Relaxed structures from a DFT study of an O vacancy near the interface of ZrO2/SiO2 on Si(001)

They can include metastable forms and reference structures, such as a clean host or a free molecule. Learned potentials proposed many of the starting structures, and made any amorphous part.

A periodic cell (H4O129Si122Zr33, charge +2), relaxed in r2SCAN:
288
Lattice="10.8885 0 0 0 10.8885 0 1.0815 -0.3679 38.1182" pbc="T T T"
O 2.925 2.716 0.133
O 8.433 8.137 0.206
Si 4.105 3.841 0.311
Si 9.595 9.278 0.321
Si 2.085 7.039 0.392
Si 4.176 9.375 0.429
Si 1.673 1.722 0.478
Si 7.583 1.801 0.613
Si 7.329 7.002 0.608
Si 9.264 3.574 0.656
Si 2.913 0.038 1.647
Si 0.343 8.135 1.595
Si 8.573 0.026 1.744
Si 5.749 2.785 1.689
Si 3.107 5.456 1.738
Si 5.71 8.211 1.779
Si 0.185 2.766 1.904
Si 8.417 5.387 1.867
Si 4.35 1.377 3.01
Si 1.621 9.53 3.043
Si 1.641 4.164 3.11
Si 9.883 6.797 3.061
Si 7.117 9.584 3.082
Si 9.861 1.297 3.237
Si 7.002 4.107 3.199
Si 4.419 6.804 3.152
Si 5.71 0.034 4.422
Si 3.005 2.739 4.41
Si 2.996 8.186 4.426
Si 8.48 8.172 4.408
Si 8.422 2.708 4.48
Si 0.305 5.491 4.495
Si 0.332 10.834 4.53
Si 5.717 5.471 4.568
Si 1.678 1.376 5.823
Si 7.054 1.37 5.824
Si 4.322 4.085 5.836
Si 9.806 4.095 5.814
Si 7.128 6.842 5.839
Si 1.651 6.852 5.83
Si 4.363 9.547 5.799
Si 9.807 9.503 5.835
Si 3.021 0.021 7.194
Si 8.432 0.002 7.153
Si 0.283 2.73 7.17
Si 5.704 2.736 7.176
Si 2.985 5.474 7.177
Si 8.46 5.455 7.198
Si 0.275 8.164 7.202
Si 5.733 8.195 7.176
Si 9.782 1.367 8.516
Si 1.627 4.12 8.528
Si 7.063 4.091 8.534
Si 4.362 6.815 8.533
Si 1.635 9.537 8.536
Si 7.094 9.554 8.541
Si 4.378 1.386 8.559
Si 9.808 6.815 8.573
Si 5.755 0.031 9.904
Si 11.119 -0.016 9.87
Si 8.407 2.714 9.888
Si 3.016 2.788 9.874
Si 11.159 5.448 9.919
Si 5.712 5.451 9.902
Si 3.011 8.185 9.894
Si 8.43 8.185 9.915
Si 1.62 1.389 11.113
Si 9.739 4.095 11.229
Si 4.41 9.546 11.233
Si 7.083 1.366 11.323
Si 4.375 4.11 11.31
Si 1.64 6.828 11.255
Si 7.048 6.828 11.26
Si 9.763 9.545 11.307
Si 3.025 0.095 12.442
Si 11.11 2.664 12.466
Si 3.017 5.518 12.64
Si 8.398 5.476 12.611
Si 11.163 8.179 12.619
Si 8.38 -0.031 12.735
Si 5.731 2.733 12.697
Si 5.731 8.19 12.666
Si 1.572 4.05 13.746
Si 1.719 9.617 13.781
Si 4.332 1.321 13.979
Si 9.831 1.34 13.966
Si 9.782 6.829 13.981
Si 7.065 4.137 14.056
Si 4.3 6.926 14.079
Si 7.041 9.495 14.191
Si 2.661 2.521 15.097
Si 10.988 5.193 15.116
Si 0.602 0.194 15.192
Si 8.777 2.994 15.219
Si 5.896 5.775 15.339
Si 3.321 8.774 15.258
Si 5.135 10.405 15.29
Si 8.269 7.862 15.492
O 1.615 1.392 15.665
O 9.898 4.094 15.744
O 7.099 6.772 15.822
H 0.892 5.815 16.202
O 3.077 3.355 16.437
O 8.191 2.233 16.55
O 11.224 10.245 16.589
H 5.413 -0.058 16.694
O 5.147 5.405 16.748
O 2.515 8.632 16.724
O 8.924 8.139 16.992
Si 1.305 9.351 17.548
Si 7.873 2.743 18.04
Si 2.596 3.407 17.972
O 6.476 3.556 17.999
O 10.029 5.941 18.016
O 1.072 3.997 18.118
Si 5.309 4.662 18.154
Si 9.797 7.533 18.216
O 11.24 8.259 18.278
O 2.673 1.923 18.593
O 9.224 3.504 18.572
O 3.822 4.233 18.677
Si 10.505 4.524 18.651
O 1.984 10.258 18.713
O 7.51 1.504 18.992
O 5.908 5.603 19.344
Si 2.054 0.769 19.507
O 9.013 7.754 19.666
O 11.437 1.271 19.899
O 6.644 10.114 20.014
O 10.726 4.789 20.24
Si 7.536 0.572 20.282
O 9.114 0.245 20.546
O 2.919 0.594 20.872
Si 6.316 5.203 20.85
Si 10.4 1.035 21.084
O 7.777 4.597 21.174
Si 9.164 8.014 21.254
Zr 5.927 8.817 21.29
O 5.246 4.144 21.499
O 6.262 6.659 21.59
O 7.044 1.256 21.663
O 10.306 9.003 21.661
Zr 9.701 4.492 21.819
O 3.222 5.758 21.77
O 10.017 2.418 21.924
O 4.09 8.246 22.03
O 7.788 8.57 22.044
O 9.312 6.623 22.142
O 2.782 3.165 22.209
Si 3.858 4.354 22.26
O 1.489 7.672 22.251
O 11.116 0.324 22.371
Si 2.961 7.175 22.478
O 5.343 10.296 22.599
Zr 3.076 1.04 22.772
O 11.248 4.837 23.212
Zr 11.533 9.243 23.184
Zr 7.521 6.62 23.353
O 2.543 9.972 23.37
Zr 6.54 0.887 23.54
O 4.833 1.962 23.622
O 1.579 1.842 23.864
O 3.831 4.552 23.936
Zr 10.395 1.575 23.984
O 8.807 4.888 24.013
O 6.411 5.007 23.961
O 8.374 2.026 24.071
Zr 1.802 3.857 24.226
O 3.274 7.175 24.153
O 5.835 7.605 24.161
Zr 4.408 9.199 24.177
Zr 10.365 6.049 24.796
O 8.651 7.473 24.847
O 11.401 7.863 24.782
O 10.572 10.64 24.811
O 6.201 10.173 24.93
Zr 7.496 3.641 25.138
Zr 4.972 5.945 25.104
O 3.685 0.344 25.175
O 10.915 3.109 25.337
O 6.533 1.71 25.606
O 1.308 5.493 25.573
Zr 4.476 2.252 25.751
O 2.652 3.063 26.019
O 5.549 4.037 26.112
Zr 2.073 7.336 26.117
O 3.659 8.775 26.111
O 6.623 6.318 26.485
O 8.543 9.798 26.609
O 3.69 6.047 26.672
O 9.692 6.025 26.698
Zr 6.763 -0.156 26.796
Zr 8.236 7.621 26.835
Zr 10.469 10.442 26.858
O 1.409 0.811 26.986
O 1.236 9.155 27
Zr 3.001 10.506 26.974
O 7.942 3.78 27.073
O 9.861 1.481 27.165
Zr 0.873 2.766 27.215
O 4.656 0.967 27.457
O 6.395 8.91 27.668
Zr 6.433 4.94 28.03
O 9.929 7.99 28.109
O 1.754 6.854 28.21
O 7.206 1.157 28.321
O 10.336 3.963 28.342
Zr 8.838 2.522 28.541
O 2.164 3.809 28.473
Zr 3.299 5.506 28.644
O 4.812 3.753 28.672
O 7.963 6.22 28.713
Zr 9.891 5.92 28.853
O 5.13 6.472 29.02
O 2.807 9.646 28.962
O 10.58 10.35 29.038
Zr 11.686 8.55 29.093
Zr 5.523 1.896 29.328
O 11.694 1.883 29.517
Zr 5.687 8.414 29.475
O 7.219 3.45 29.577
O 5.315 10.556 29.845
O 3.615 1.527 30.027
Zr 2.248 2.978 30.333
O 10.865 7.091 30.352
O 9.196 1.873 30.479
O 2.75 5.205 30.573
O 7.302 8.373 30.572
Zr 3.464 10.403 30.65
Zr 10.783 0.496 30.736
O 9.436 4.643 30.934
O 1.063 9.388 31.035
O 4.366 8.533 31.087
O 5.757 2.544 31.429
Zr 7.825 3.178 31.574
O 1.829 0.917 31.822
O 0.915 3.669 31.836
O 3.436 3.47 32.23
Si 10.441 4.489 32.16
Si 7.363 8.401 32.156
O 9.642 -0.246 32.296
O 7.124 4.942 32.333
Zr 11.256 7.935 32.297
O 2.349 7.251 32.526
Zr 2.269 5.154 32.593
Si 4.748 2.663 32.708
O 8.53 7.342 32.659
O 7.767 1.601 32.774
O 11.107 5.842 32.785
O 7.206 9.847 32.784
O 6.168 7.412 32.908
O 3.105 9.895 32.92
O 4.166 1.173 33.036
Si 8.311 0.142 33.148
Zr 4.034 8.159 33.132
Si 2.66 0.557 33.188
Si 7.374 6.217 33.217
O 9.72 3.622 33.344
O 5.394 3.352 34.024
O 11.059 8.814 34.044
O 2.758 5.249 34.49
O 1.896 0.758 34.552
O 7.573 5.894 34.749
O 8.358 0.097 34.768
Si 10.059 3.436 34.996
O 3.75 7.552 34.965
O 11.589 2.884 35.258
O 3.521 2.505 35.518
O 8.826 2.55 35.494
Si 5.145 2.807 35.568
O 9.891 4.916 35.603
Si 2.682 6.454 35.587
O 1.21 7.108 35.627
O 9.479 7.471 35.567
Si 10.922 8.211 35.559
O 6.254 1.589 35.651
Si 2.001 1.929 35.696
Si 7.86 1.267 35.788
Si 8.766 6.063 35.853
O 5.485 3.804 36.803
O 11.034 9.22 36.829
O 1.913 1.242 37.144
O 2.928 5.89 37.068
O 8.19 0.796 37.275
O 8.018 5.965 37.262
H 5.9 9.582 37.331
H 10.843 3.602 37.44
O 4.18 7.868 38.036

A periodic cell (H4O129Si122Zr33, charge +1, net moment 1 μB), relaxed in r2SCAN:
288
Lattice="10.8885 0 0 0 10.8885 0 1.0815 -0.3679 38.1182" pbc="T T T"
O 2.954 2.647 0.188
Si 4.114 3.794 0.328
Si 2.035 6.969 0.274
O 8.353 8.254 0.284
Si 4.155 9.276 0.38
Si 9.598 9.306 0.366
Si 1.724 1.625 0.531
Si 7.601 1.747 0.58
Si 9.3 3.522 0.64
Si 7.375 6.985 0.597
Si 0.344 8.084 1.567
Si 5.775 2.737 1.674
Si 3.07 5.425 1.688
Si 5.694 8.137 1.747
Si 2.949 10.832 1.664
Si 8.576 0.021 1.791
Si 0.199 2.698 1.908
Si 8.455 5.349 1.855
Si 4.38 1.319 3.002
Si 1.619 9.464 3.042
Si 1.643 4.122 3.093
Si 4.39 6.755 3.124
Si 9.904 6.753 3.059
Si 7.1 9.533 3.06
Si 7.02 4.073 3.179
Si 9.865 1.276 3.271
Si 5.72 -0.016 4.425
Si 3.015 2.691 4.387
Si 2.995 8.137 4.428
Si 8.477 8.129 4.388
Si 8.425 2.687 4.494
Si 0.318 5.445 4.495
Si 5.706 5.427 4.537
Si 0.335 10.784 4.529
Si 1.683 1.336 5.81
Si 7.059 1.331 5.823
Si 4.326 4.04 5.821
Si 9.809 4.067 5.822
Si 1.654 6.807 5.835
Si 7.119 6.801 5.817
Si 4.36 9.507 5.797
Si 9.802 9.458 5.828
Si 3.021 -0.014 7.19
Si 8.437 -0.036 7.151
Si 0.288 2.691 7.164
Si 5.704 2.697 7.17
Si 2.992 5.429 7.173
Si 8.454 5.426 7.193
Si 0.272 8.123 7.198
Si 5.734 8.155 7.168
Si 9.785 1.332 8.513
Si 1.628 4.083 8.527
Si 7.061 4.057 8.529
Si 4.364 6.778 8.528
Si 1.63 9.503 8.53
Si 7.092 9.519 8.537
Si 4.375 1.354 8.556
Si 9.801 6.783 8.572
Si 5.754 0 9.899
Si 11.12 -0.048 9.869
Si 8.407 2.682 9.883
Si 3.015 2.755 9.876
Si 5.712 5.418 9.9
Si 11.155 5.415 9.914
Si 3.009 8.153 9.886
Si 8.428 8.154 9.916
Si 1.616 1.358 11.117
Si 9.735 4.065 11.229
Si 1.636 6.798 11.248
Si 4.404 9.519 11.227
Si 7.08 1.339 11.32
Si 4.373 4.082 11.311
Si 7.044 6.797 11.261
Si 9.761 9.517 11.307
Si 3.022 0.067 12.445
Si 11.106 2.637 12.469
Si 8.392 5.445 12.614
Si 3.013 5.494 12.638
Si 11.162 8.151 12.617
Si 8.378 -0.056 12.733
Si 5.73 2.707 12.698
Si 5.724 8.167 12.659
Si 1.569 4.028 13.744
Si 1.712 9.593 13.785
Si 4.327 1.3 13.98
Si 9.821 1.318 13.97
Si 9.777 6.804 13.977
Si 7.055 4.113 14.068
Si 4.29 6.915 14.075
Si 7.035 9.47 14.185
Si 2.658 2.505 15.102
Si 10.983 5.172 15.115
Si 0.594 0.175 15.194
Si 8.768 2.968 15.232
Si 5.881 5.766 15.338
Si 3.313 8.762 15.269
Si 5.134 10.384 15.289
Si 8.267 7.843 15.488
O 1.611 1.372 15.654
O 9.894 4.072 15.735
O 7.097 6.75 15.814
H 0.889 5.796 16.197
O 3.062 3.338 16.443
O 8.197 2.211 16.569
O 11.22 10.236 16.593
H 5.421 -0.08 16.69
O 5.103 5.431 16.737
O 2.516 8.642 16.739
O 8.923 8.135 16.978
Si 1.301 9.357 17.567
O 6.488 3.615 17.93
Si 7.861 2.767 18.046
Si 2.586 3.404 17.984
O 10.02 5.945 18.006
O 1.066 4.008 18.121
Si 5.298 4.687 18.144
Si 9.787 7.537 18.219
O 11.234 8.257 18.276
O 2.652 1.924 18.608
O 9.222 3.511 18.567
O 3.821 4.229 18.669
Si 10.499 4.537 18.665
O 1.967 10.271 18.731
O 7.432 1.571 19.022
O 5.894 5.631 19.325
Si 2.034 0.779 19.542
O 8.993 7.775 19.651
O 11.414 1.281 19.914
O 6.594 10.164 20.02
O 10.715 4.817 20.244
Si 7.489 0.618 20.302
O 9.074 0.295 20.513
Si 6.307 5.256 20.841
O 2.894 0.615 20.904
Si 10.354 1.072 21.089
O 7.766 4.636 21.137
Si 9.15 8.057 21.241
Zr 5.902 8.879 21.328
O 5.231 4.204 21.486
O 6.264 6.72 21.561
O 10.31 9.037 21.614
O 7.019 1.283 21.694
O 3.201 5.811 21.739
Zr 9.676 4.531 21.829
O 9.981 2.464 21.912
O 4.059 8.296 21.995
O 7.786 8.633 22.036
O 9.291 6.668 22.13
O 2.787 3.203 22.203
Si 3.841 4.413 22.248
O 1.464 7.715 22.238
O 11.029 0.353 22.387
Si 2.939 7.224 22.462
O 5.282 10.369 22.622
Zr 3.092 1.087 22.81
O 11.24 4.878 23.198
Zr 11.505 9.283 23.18
Zr 7.507 6.686 23.357
O 2.507 10.014 23.37
Zr 6.51 0.931 23.585
O 4.825 2.034 23.666
O 1.554 1.88 23.838
O 3.799 4.634 23.911
O 6.394 5.075 23.915
Zr 10.367 1.608 24
O 8.792 4.936 23.994
O 8.345 2.068 24.073
O 3.256 7.237 24.135
O 5.812 7.675 24.127
Zr 1.792 3.895 24.217
Zr 4.364 9.25 24.193
O 10.562 -0.2 24.829
Zr 10.354 6.099 24.778
O 8.642 7.533 24.835
O 11.392 7.901 24.764
O 6.154 10.217 24.948
Zr 7.465 3.69 25.12
Zr 4.952 5.999 25.082
O 3.632 0.409 25.167
O 10.906 3.154 25.32
O 6.511 1.744 25.634
O 1.29 5.53 25.565
Zr 4.468 2.287 25.831
O 2.638 3.121 26.017
O 5.531 4.092 26.039
Zr 2.05 7.367 26.134
O 3.63 8.82 26.121
O 6.638 6.334 26.434
O 3.672 6.097 26.646
O 8.508 9.845 26.608
O 9.698 6.085 26.673
Zr 6.712 -0.14 26.834
Zr 8.209 7.666 26.834
Zr 10.424 10.491 26.894
O 1.375 0.878 27.037
O 7.927 3.788 27.044
O 1.191 9.19 26.989
Zr 2.938 10.545 26.978
O 9.842 1.542 27.175
Zr 0.842 2.832 27.205
O 4.634 0.931 27.467
O 6.37 8.898 27.642
Zr 6.426 4.948 27.993
O 9.898 8.045 28.099
O 1.731 6.881 28.23
O 7.177 1.206 28.311
O 10.316 4 28.26
O 4.824 3.67 28.513
O 2.134 3.808 28.535
Zr 8.823 2.558 28.578
Zr 3.263 5.489 28.647
O 7.977 6.216 28.681
Zr 9.901 5.945 28.811
O 5.14 6.405 28.93
O 2.664 9.77 28.961
O 10.547 10.426 29.018
Zr 11.62 8.598 29.117
Zr 5.505 1.934 29.344
Zr 5.561 8.364 29.424
O 7.188 3.514 29.581
O 11.575 2.056 29.731
O 5.261 10.533 29.843
O 3.591 1.604 30.055
O 10.794 7.093 30.343
O 9.017 1.764 30.474
Zr 2.237 3.074 30.474
O 7.101 8.246 30.541
O 3.061 5.133 30.581
Zr 3.438 10.442 30.633
Zr 10.742 0.541 30.786
O 9.56 4.391 30.857
O 4.097 8.419 30.888
O 11.745 9.469 31.045
O 5.771 2.568 31.452
Zr 7.846 3.214 31.588
O 1.808 1.009 31.905
O 1.103 4.281 31.872
Si 7.181 8.558 32.118
Si 10.456 4.487 32.19
Zr 11.035 8.03 32.306
O 7.288 10.131 32.34
O 3.448 3.378 32.372
O 9.77 -0.029 32.485
O 7.608 5.062 32.496
O 1.916 7.207 32.499
O 8.557 7.747 32.543
Si 4.782 2.559 32.749
O 3.015 9.823 32.748
Zr 2.757 5.298 32.781
O 7.793 1.751 32.914
O 10.128 5.943 32.906
Zr 3.972 7.995 32.941
O 4.219 1.053 33.025
O 5.956 7.952 32.956
Si 8.304 0.24 33.12
Si 2.685 0.461 33.18
Si 8.476 6.217 33.166
O 10.017 3.348 33.283
O 5.426 3.268 34.063
O 10.861 8.742 34.163
O 3.816 6.466 34.366
O 1.726 5.203 34.55
O 2.065 0.524 34.633
O 8.137 -0.092 34.712
O 8.188 6.359 34.724
Si 10.179 3.153 34.939
O 11.653 2.586 35.338
O 8.953 2.242 35.41
Si 2.534 6.284 35.442
O 1.93 7.799 35.541
O 3.56 2.418 35.563
Si 5.179 2.735 35.605
O 9.887 4.565 35.612
O 6.276 1.532 35.743
Si 2.09 1.72 35.742
Si 11.258 8.283 35.659
Si 7.86 1.1 35.778
Si 9.17 5.957 35.947
O 10.396 6.979 36.058
O 5.483 3.763 36.829
O 11.085 9.314 36.911
O 2.791 5.809 36.966
O 2.024 1.047 37.199
O 8.216 5.923 37.24
O 8.217 0.658 37.279
H 5.88 9.52 37.305
H 10.94 3.565 37.458
O 4.171 7.773 37.935

A periodic cell (H4O129Si122Zr33, charge -1, net moment 1 μB), relaxed in r2SCAN:
288
Lattice="10.8885 0 0 0 10.8885 0 1.0815 -0.3679 38.1182" pbc="T T T"
O 2.871 2.73 0.156
O 8.365 8.149 0.218
Si 4.051 3.855 0.309
Si 9.528 9.285 0.317
Si 1.601 1.745 0.443
Si 2.029 7.03 0.411
Si 4.117 9.383 0.443
Si 7.25 7.004 0.523
Si 7.532 1.813 0.587
Si 9.203 3.591 0.637
Si 2.84 0.054 1.632
Si 0.279 8.139 1.592
Si 8.514 0.037 1.737
Si 5.696 2.787 1.678
Si 8.331 5.401 1.827
Si 3.058 5.457 1.757
Si 5.662 8.207 1.766
Si 0.122 2.776 1.888
Si 4.289 1.381 2.999
Si 9.809 6.797 3.04
Si 1.558 9.537 3.036
Si 1.584 4.162 3.11
Si 7.063 9.585 3.073
Si 9.803 1.306 3.229
Si 6.944 4.116 3.186
Si 4.371 6.813 3.156
Si 5.651 0.034 4.408
Si 2.95 2.739 4.406
Si 2.941 8.196 4.415
Si 8.426 8.175 4.399
Si 8.366 2.718 4.465
Si 0.238 5.493 4.479
Si 0.277 10.842 4.521
Si 5.665 5.475 4.564
Si 1.627 1.375 5.82
Si 7.001 1.372 5.81
Si 4.271 4.085 5.832
Si 9.751 4.095 5.808
Si 7.079 6.844 5.836
Si 1.593 6.853 5.814
Si 4.309 9.549 5.794
Si 9.756 9.503 5.828
Si 8.38 0.003 7.137
Si 2.972 0.021 7.186
Si 0.232 2.731 7.158
Si 5.656 2.734 7.164
Si 2.93 5.475 7.161
Si 8.412 5.455 7.19
Si 0.227 8.164 7.191
Si 5.682 8.196 7.165
Si 9.733 1.365 8.504
Si 1.578 4.12 8.519
Si 7.017 4.087 8.526
Si 4.312 6.814 8.52
Si 1.59 9.532 8.529
Si 7.047 9.552 8.531
Si 4.332 1.384 8.552
Si 9.763 6.812 8.566
Si 5.71 0.027 9.892
Si 11.072 -0.017 9.852
Si 8.364 2.711 9.875
Si 2.97 2.788 9.858
Si 5.664 5.449 9.886
Si 11.114 5.445 9.909
Si 2.969 8.182 9.881
Si 8.385 8.182 9.9
Si 1.577 1.384 11.099
Si 9.699 4.087 11.223
Si 1.601 6.822 11.244
Si 7.006 6.819 11.248
Si 4.371 9.536 11.225
Si 7.043 1.362 11.312
Si 4.332 4.106 11.298
Si 9.721 9.541 11.293
Si 2.982 0.088 12.422
Si 11.074 2.657 12.457
Si 2.979 5.514 12.629
Si 8.353 5.462 12.598
Si 11.123 8.175 12.601
Si 8.344 -0.037 12.72
Si 5.691 2.731 12.681
Si 5.695 8.181 12.655
Si 1.542 4.041 13.739
Si 1.682 9.61 13.768
Si 4.29 1.314 13.956
Si 9.797 1.328 13.956
Si 9.745 6.817 13.959
Si 7.026 4.123 14.056
Si 4.266 6.919 14.074
Si 7.014 9.482 14.18
Si 2.635 2.516 15.093
Si 10.949 5.183 15.098
Si 0.57 0.184 15.188
Si 8.739 2.972 15.219
Si 3.289 8.773 15.243
Si 5.86 5.766 15.342
Si 5.103 10.4 15.262
Si 8.251 7.846 15.485
O 1.58 1.389 15.644
O 9.857 4.086 15.715
O 7.07 6.765 15.801
H 0.851 5.811 16.182
O 3.066 3.326 16.439
O 8.183 2.202 16.553
O 11.207 10.246 16.59
H 5.378 -0.057 16.664
O 2.495 8.643 16.711
O 5.123 5.409 16.756
O 8.918 8.104 16.977
Si 1.292 9.358 17.558
O 6.487 3.564 17.948
Si 7.871 2.729 18.05
Si 2.595 3.38 17.986
O 10.037 5.921 18.017
O 1.075 3.984 18.108
Si 5.315 4.657 18.163
Si 9.79 7.512 18.221
O 11.23 8.249 18.257
O 9.236 3.482 18.542
O 2.672 1.898 18.604
O 3.83 4.208 18.67
Si 10.511 4.507 18.675
O 1.979 10.256 18.718
O 7.47 1.516 19.014
O 5.926 5.588 19.343
Si 2.075 0.752 19.557
O 9.003 7.745 19.651
O 0.574 1.254 19.941
O 6.651 10.1 20.014
O 10.739 4.764 20.249
Si 7.541 0.557 20.299
O 9.132 0.243 20.483
O 2.951 0.567 20.899
Si 6.376 5.201 20.854
Si 10.393 1.018 21.106
O 7.828 4.556 21.111
Si 9.197 8.005 21.247
Zr 5.967 8.818 21.346
O 5.299 4.149 21.497
O 6.356 6.663 21.571
O 10.39 8.955 21.586
O 7.09 1.216 21.695
O 3.266 5.739 21.751
O 10.026 2.408 21.924
Zr 9.728 4.47 21.865
O 4.119 8.225 21.954
O 9.327 6.607 22.116
O 7.858 8.599 22.062
O 2.861 3.133 22.21
O 1.53 7.644 22.239
Si 3.909 4.346 22.268
O 11.041 0.274 22.398
Si 3.007 7.162 22.46
O 5.355 10.299 22.624
Zr 3.169 1.02 22.83
O 11.299 4.811 23.206
Zr 0.672 9.209 23.183
Zr 7.582 6.642 23.395
O 2.561 9.943 23.354
Zr 6.597 0.857 23.603
O 4.92 1.97 23.646
O 1.604 1.801 23.822
O 3.87 4.562 23.928
O 6.468 5.018 23.934
Zr 10.426 1.533 24.033
O 8.857 4.873 24
O 8.412 2.005 24.076
O 3.334 7.181 24.126
O 5.88 7.622 24.12
Zr 1.852 3.819 24.233
Zr 4.427 9.202 24.211
Zr 10.416 6.014 24.834
O 11.451 7.826 24.765
O 10.617 10.601 24.831
O 8.713 7.456 24.874
O 6.235 10.146 24.965
O 3.722 0.32 25.136
Zr 7.514 3.619 25.145
Zr 5.026 5.939 25.094
O 10.967 3.091 25.332
O 6.587 1.683 25.636
O 1.375 5.466 25.563
Zr 4.522 2.216 25.795
O 2.688 3.031 26.009
O 5.591 4.026 26.067
Zr 2.132 7.309 26.124
O 3.716 8.75 26.122
O 6.678 6.297 26.46
O 3.753 6.013 26.643
O 8.581 9.763 26.63
O 9.772 6.005 26.716
Zr 6.772 -0.222 26.867
Zr 8.285 7.595 26.898
Zr 10.495 10.422 26.906
O 1.451 0.79 26.986
O 1.271 9.13 26.989
Zr 3.032 10.477 26.996
O 9.898 1.471 27.148
O 7.984 3.761 27.058
Zr 0.914 2.741 27.241
O 4.72 0.882 27.461
O 6.463 8.853 27.733
Zr 6.48 4.925 28.033
O 1.875 6.86 28.171
O 9.971 7.956 28.154
O 7.263 1.128 28.331
O 10.379 3.943 28.335
O 2.214 3.776 28.461
Zr 8.879 2.502 28.557
O 4.866 3.704 28.61
Zr 3.358 5.469 28.647
O 8.018 6.186 28.688
Zr 9.961 5.89 28.909
O 5.185 6.422 29.018
O 2.855 9.637 28.966
O 10.595 10.337 29.029
Zr 0.863 8.526 29.106
Zr 5.567 1.862 29.345
O 11.718 1.875 29.49
O 7.257 3.434 29.576
Zr 5.732 8.37 29.587
O 5.378 10.554 29.873
O 3.653 1.516 30.018
Zr 2.272 2.959 30.35
O 11.12 6.974 30.272
O 9.232 1.881 30.477
O 2.828 5.127 30.549
O 7.328 8.169 30.596
Zr 3.518 10.378 30.682
Zr 10.823 0.49 30.755
O 9.47 4.689 30.892
O 1.065 9.43 31.007
O 4.407 8.557 31.151
O 5.748 2.563 31.419
Zr 7.837 3.174 31.601
O 1.852 0.979 31.8
O 0.935 3.705 31.809
Si 10.464 4.536 32.131
O 9.319 7.919 32.229
Si 7.741 8.148 32.178
O 3.421 3.433 32.277
O 7.125 4.883 32.329
Zr 11.242 7.983 32.321
O 9.745 -0.074 32.391
O 2.381 7.2 32.453
Zr 2.327 5.17 32.604
O 7.676 1.514 32.721
Si 4.76 2.658 32.71
O 7.367 9.65 32.743
O 11.147 5.839 32.81
O 3.065 9.921 32.885
Si 8.294 0.075 33.117
O 4.189 1.17 33.071
Si 2.664 0.57 33.169
Si 6.778 6.23 33.15
O 5.167 6.497 33.168
Zr 3.937 8.064 33.235
O 9.701 3.601 33.26
O 5.389 3.355 34.038
O 11.294 8.766 34.159
O 1.869 0.837 34.515
O 2.566 5.274 34.563
O 7.372 6.022 34.657
O 8.26 0.08 34.758
Si 9.97 3.475 34.919
O 3.363 7.705 35.105
O 11.502 2.939 35.263
O 8.765 2.551 35.434
O 3.468 2.57 35.54
O 9.705 4.956 35.487
O 9.351 7.557 35.477
Si 5.099 2.831 35.566
Si 10.854 8.182 35.593
Si 7.803 1.272 35.747
O 6.191 1.602 35.694
Si 1.938 1.996 35.655
Si 8.598 6.143 35.692
Si 2.472 6.46 35.666
O 11.838 6.943 35.928
O 5.441 3.82 36.82
O 10.939 9.242 36.847
O 1.849 1.3 37.115
O 2.887 5.862 37.118
O 8.159 0.824 37.249
O 7.935 6.035 37.169
H 5.838 9.584 37.343
H 10.769 3.644 37.425
O 4.127 7.865 38.086
